PBEsol+DMFT predicts that cubic Cu<sub>3</sub>MgO<sub>4</sub> (Pm-3m, #221) has a maximum PM-phase persistent d-shell moment of 0.920 μ_B and a max. instantaneous d moment of 0.961 μ_B.

LDA gives monoclinic BiIn<sub>2</sub>SSe<sub>3</sub> (C2/m, #12) (remark: doubtful: it includes the strain energy of another functional's geometry) a formation energy of -0.4 eV atom⁻¹.

r2SCAN+SOC gives a 2D sheet of rhombohedral NbSeTe (R3m, #160) (2 monolayers) (remark: doubtful) a work function Φ of 5.4 eV.

HSE gives the (110) surface of Pd7SnP2 (Fmmm) (5.9 Å film) a work function Φ of 4.5 eV.